We ran r2SCAN+rVV10 on Ga2 Re1 Sn1 [No. 136] and found that its E_f is 0.0 eV/atom.
When In1 N1 O4 [No. 148] is calculated with r2SCAN+rVV10, the E_f is -0.9 eV/atom.
We ran DFT (r2SCAN) on Ca4IrIn [C2/c] and found that its hyperbolic bandwidth is 0.00 eV, its CIELAB chroma is 11, its lightness L* is 78, its red–green coordinate a* is 2, its b* value is 11 and its minimum plasma energy over polarizations is 2.10 eV.
When the Ir2 O12 Rb2 Ti1 W1(11-2) surface [No. 8] is calculated with DFT (r2SCAN) (remark: perhaps lowered by a distortion), the surface energy per unit area is 0.8 J/m².
When Ag2 Si1 Te4 Zn1 [No. 82] (temperature: 300) is calculated with Boltzmann equation in r2SCAN, the average κL at 300 K (BTE, r2SCAN) is 1.24 W/(m K), the r2SCAN BTE phonon thermal conductivity κph in the direction of poorest heat conduction at 300 K is 1.22 W/(m K), the ratio of κL in the most conductive direction to that in the least conductive at 300 K (Boltzmann transport, r²SCAN) is 1.02, the average relative linewidth ⟨Γ/ω⟩ at 300 K from the r2SCAN phonon Boltzmann equation is 3.82 % and the off-diagonal share of the lattice thermal conductivity at 300 K from r2SCAN Boltzmann transport is 7.02 %.
When Cs3Sc(PO4)2 [P-3m1] is calculated with DFT (r2SCAN), the volume per atom is 17 Å³ per atom.
When O12 Os1 Sm6 [No. 148] is calculated with DFT (r2SCAN), the ρ is 7.72 g cm⁻³ and the signed distance to the hull of all other phases (positive above) is -3 meV atom⁻¹.
We ran DFT (r2SCAN) on As1 Ge2 Hg2 P3 [No. 5] and found that its ρ is 6.42 g cm⁻³, its signed distance to the hull of all other phases (positive above) is 22 meV atom⁻¹ and its cohesive energy is 2.72 eV/atom.
We ran hybrid DFT (HSE06) on KNa3Ca2Si2S8 [P2] and found that its calculated minimum direct energy gap is 4.18 eV, its ρ is 2.27 g cm⁻³ and its signed distance to the hull of all other phases (positive above) is 26 meV atom⁻¹.
We ran hybrid DFT (HSE06) on Bi2 Ga2 Te5 [No. 164] and found that its calculated minimum direct energy gap is 0.60 eV.
We ran r2SCANh on La1 Pt1 Sb1 [No. 216] and found that its calculated minimum direct energy gap is 0.81 eV, its ρ is 9.52 g cm⁻³ and its signed distance to the hull of all other phases (positive above) is 43 meV atom⁻¹.
When Ir1 Li1 Se2 [No. 166] is calculated with r2SCAN+rVV10, the ρ is 8.09 g cm⁻³, the signed distance to the hull of all other phases (positive above) is 98 meV atom⁻¹ and the cohesive energy is 4.32 eV/atom.
We ran r2SCAN with independent particles and HSE06's gap, at long wavelengths on alpha-mercurous molybdate and found that its long-wavelength birefringence in the independent-particle approximation is 0.464 and its zero-frequency IPA refractive index n(0) is 2.47.
When Fe4 O11 Sr4 [No. 65] is calculated with r2SCAN+U, the ρ is 5.37 g cm⁻³ and the signed distance to the hull of all other phases (positive above) is -9 meV atom⁻¹.
We ran HSE06 with spin-orbit coupling on As2 Mg2 Pb1 [No. 194] and found that its calculated energy band gap is 0.5 eV.
We ran r2SCAN+rVV10 on the Fe1 S1 Se1(410) surface [No. 61] (non-spin-polarized) and found that its surface energy per unit area is 1.4 J/m².
When CsBa2Bi2O7 [I4/mmm] is calculated with DFT (PBEsol), the bulk modulus B0 is 95 GPa.
We ran HSE06, on the structure from r2SCAN+U on CaNb2O6 (calcium metaniobate) [No. 147] and found that its ε∞ (HSE06) is 3.93.
We ran DFT (r2SCAN) on Al1 C4 P1 Si2 [No. 121] and found that its E_f is -0.2 eV/atom.
When Bi2 F4 Hg4 O4 Ta1 [No. 2] (wavelength: 633, thickness: 10) is calculated with r2SCAN+rVV10, the 633 nm reflectivity contrast between light polarizations is 76 points.
We ran r2SCAN+U on Cs1 Ni1 O2 [No. 177] and found that its highest magnetic moment on any atom is 0.82 μB, its net magnetization is 0.00 T and its energy gain of the FM state over the most stable alternative spin configuration is -4.1 meV per magnetic atom.
We ran DFT-LDA on Be6 Co1 [No. 148] and found that its G is 56 GPa and its Young's modulus E is 150 GPa.
We ran r2SCAN+U on B2 Cr1 O6 Sc1 [No. 148] and found that its calculated energy band gap is 3.1 eV.
When the (01-13) surface of Li3YAs2 [P-3m1] is calculated with DFT (r2SCAN), the surface energy per unit area is 0.8 J/m².